Computed values

Q: What does r²SCAN+rVV10 give for Tl2Sc2As2O (No. 139) (fixed K2Sc2As2O cell)?
A: The average nearest-neighbour interatomic distance is 2.625 Å and the average of the 14 shortest interatomic distances from the Tl site is 3.586 Å.

Task: estimate the DFT-r2SCAN result for Pb3Zn2Te5 (No. 166) (fixed Pb3Cd2Te5 cell).
Answer: average nearest-neighbour interatomic distance 3.145 Å and average of the 6 shortest interatomic distances from the Zn site 3.028 Å

Task: estimate the DFT-r2SCAN result for CuGa2SbS2 (No. 119) (fixed CuGa2AsS2 cell).
Answer: average nearest-neighbour interatomic distance 2.312 Å and average of the 4 shortest interatomic distances from the Sb site 2.507 Å

Q: What does DFT-HSE06 give for Pb2MoWO8 (I-4) (on the lattice of Ba2MoWO8)?
A: The average nearest-neighbour interatomic distance is 1.946 Å and the average of the 8 shortest interatomic distances from the Pb site is 2.773 Å.

Q: What does r²SCAN+rVV10 give for PbSnSe2 (No. 11) (fixed PbSnS2 cell)?
A: The average nearest-neighbour interatomic distance is 2.763 Å and the first-shell ⟨d⟩ at the Se site is 2.874 Å.

Q: What does DFT-HSE06 give for CdZrO3 (No. 148) (fixed NiZrO3 cell)?
A: The average nearest-neighbour interatomic distance is 2.000 Å and the average of the 6 shortest interatomic distances from the Cd site is 2.209 Å.

Task: estimate the DFT-PBEsol result for NaCdAsO4 (No. 82) (fixed NaZnAsO4 cell).
Answer: average nearest-neighbour interatomic distance 1.868 Å and average of the 4 shortest interatomic distances from the Cd site 2.150 Å

Q: What does DFT-PBEsol give for AgZnSbSe2 (P21/m) (on the lattice of AgHgSbSe2)?
A: The average nearest-neighbour interatomic distance is 2.525 Å and the average of the 5 shortest interatomic distances from the Zn site is 2.890 Å.

Task: estimate the DFT-HSE06 result for Mg3HgZnSe5 (No. 160) (fixed Mg3HgZnS5 cell).
Answer: average nearest-neighbour interatomic distance 2.434 Å and average of the 4 shortest interatomic distances from the Se site 2.456 Å

Q: What does DFT-r2SCAN give for Lu3ScHfN4 (No. 8) (+1.5% shear, axes [010] and [100])?
A: The average nearest-neighbour interatomic distance is 2.228 Å, the shortest Sc–X distance (X in the first shell) is 2.181 Å and the maximum distance from Sc to its first-shell neighbors is 2.430 Å.

Task: estimate the DFT-HSE06 result for B8 MgTe (+4.5% biaxial strain parallel to (0001), zero out-of-plane strain).
Answer: average nearest-neighbour interatomic distance 3.054 Å, shortest Te–X distance (X in the first shell) 3.054 Å and maximum distance from Te to its first-shell neighbors 3.054 Å

Task: estimate the DFT-PBEsol result for Ru3PtPdNi7 (Fmmm) (on the lattice of Fe3PtPdNi7).
Answer: average nearest-neighbour interatomic distance 2.496 Å and average of the 12 shortest interatomic distances from the Ru site 2.532 Å

Task: estimate the DFT-r2SCAN result for Au2Ag3 (No. 166) (fixed Pt2Ag3 cell).
Answer: average nearest-neighbour interatomic distance 2.814 Å and average of the 12 shortest interatomic distances from the Au site 2.847 Å

Q: What does DFT-PBEsol give for Fe2Mo (No. 194) (+1.5% biaxial strain parallel to (11-20), zero out-of-plane strain) (remark: doubtful)?
A: The average nearest-neighbour interatomic distance is 2.425 Å, the shortest Fe–X distance (X in the first shell) is 2.251 Å and the maximum distance from Fe to its first-shell neighbors is 2.385 Å.

Q: What does DFT-r2SCAN give for InAlO3 (No. 161) (fixed BiAlO3 cell)?
A: The average nearest-neighbour interatomic distance is 1.988 Å and the average of the 6 shortest interatomic distances from the In site is 2.241 Å.

Task: estimate the r²SCAN+D3(BJ) result for BiAs2Te3 (P-3m1) (+1.2% shear strain between [1-100] and [0001]).
Answer: average nearest-neighbour interatomic distance 2.899 Å, shortest Te–X distance (X in the first shell) 2.837 Å and maximum distance from Te to its first-shell neighbors 3.230 Å

Task: estimate the DFT-r2SCAN result for Nb2Ru3 (I4/mmm) (on the lattice of V2Ru3).
Answer: average nearest-neighbour interatomic distance 2.537 Å and average of the 8 shortest interatomic distances from the Nb site 2.577 Å

Task: estimate the DFT-HSE06 result for WSnO4 (No. 52) (+2.4% shear, axes [010] and [001]).
Answer: average nearest-neighbour interatomic distance 1.889 Å, shortest W–X distance (X in the first shell) 1.793 Å and maximum distance from W to its first-shell neighbors 2.148 Å

Q: What does DFT-r2SCAN give for InAl2B2BiSb4 (Imm2) (+0.75% shear strain between [001] and [100])?
A: The average nearest-neighbour interatomic distance is 2.466 Å, the shortest Bi–X distance (X in the first shell) is 2.699 Å and the maximum distance from Bi to its first-shell neighbors is 2.824 Å.

Q: What does DFT-r2SCAN give for WB4 (No. 71) (+3.38% shear, axes [100] and [010])?
A: The average nearest-neighbour interatomic distance is 1.873 Å, the shortest B–X distance (X in the first shell) is 1.790 Å and the maximum distance from B to its first-shell neighbors is 1.942 Å.

Q: What does DFT-PBEsol give for WPd4 (No. 87) (fixed WNi4 cell)?
A: The average nearest-neighbour interatomic distance is 2.499 Å and the average of the 12 shortest interatomic distances from the Pd site is 2.518 Å.

Q: What does DFT-r2SCAN give for Hf5Zn3 (P4/mmm) (-3% biaxial strain in the (001) plane, other dimensions held)?
A: The average nearest-neighbour interatomic distance is 2.817 Å, the shortest Zn–X distance (X in the first shell) is 2.798 Å and the maximum distance from Zn to its first-shell neighbors is 3.132 Å.

Task: estimate the r²SCAN+rVV10 result for PtZrTiSe6 (Cm) (on the lattice of HfZrTiSe6).
Answer: average nearest-neighbour interatomic distance 2.547 Å and average of the 6 shortest interatomic distances from the Pt site 2.548 Å

Q: What does DFT-r2SCAN give for Ir4NiCu (P3m1) (on the lattice of Co4NiCu)?
A: The average nearest-neighbour interatomic distance is 2.440 Å and the average of the 12 shortest interatomic distances from the Ir site is 2.497 Å.

Q: What does DFT-PBEsol give for Cu4ReTe3Se (No. 8) (fixed Cu4MnTe3Se cell)?
A: The average nearest-neighbour interatomic distance is 2.445 Å and the average of the 10 shortest interatomic distances from the Re site is 2.730 Å.

Q: What does DFT-r2SCAN give for Sr2Cu2Al (R-3m) (+2.4% biaxial strain in the (0001) plane, other dimensions held)?
A: The average nearest-neighbour interatomic distance is 2.704 Å, the shortest Cu–X distance (X in the first shell) is 2.554 Å and the maximum distance from Cu to its first-shell neighbors is 2.642 Å.

Task: estimate the DFT-r2SCAN result for Y2Al3 (No. 63) (fixed Y2Ga3 cell).
Answer: average nearest-neighbour interatomic distance 2.705 Å and first-shell ⟨d⟩ at the Al site 2.454 Å

Task: estimate the HSE06+D3 result for BS (No. 42) (fixed BSe cell).
Answer: average nearest-neighbour interatomic distance 1.877 Å and average of the 3 shortest interatomic distances from the S site 2.025 Å

Task: estimate the r²SCAN+rVV10 result for In2PbCl2Br2 (No. 12) (+2.4% biaxial strain parallel to (001), zero out-of-plane strain).
Answer: average nearest-neighbour interatomic distance 3.010 Å, shortest Pb–X distance (X in the first shell) 2.917 Å and maximum distance from Pb to its first-shell neighbors 3.037 Å

Q: What does DFT-PBEsol give for Sc4RuCo (No. 123) (+1.5% biaxial strain parallel to (001), zero out-of-plane strain)?
A: The average nearest-neighbour interatomic distance is 2.711 Å, the shortest Ru–X distance (X in the first shell) is 2.725 Å and the maximum distance from Ru to its first-shell neighbors is 2.725 Å.

Q: What does DFT-r2SCAN give for Hg5S3SeTe (No. 160) (fixed Pb5S3SeTe cell)?
A: The average nearest-neighbour interatomic distance is 2.563 Å and the average of the 6 shortest interatomic distances from the Hg site is 3.182 Å.

Task: estimate the DFT-HSE06 result for double perovskite LiLa2TaO6 (+1.2% shear, axes [100] and [010]).
Answer: average nearest-neighbour interatomic distance 2.081 Å, shortest Ta–X distance (X in the first shell) 1.976 Å and maximum distance from Ta to its first-shell neighbors 1.993 Å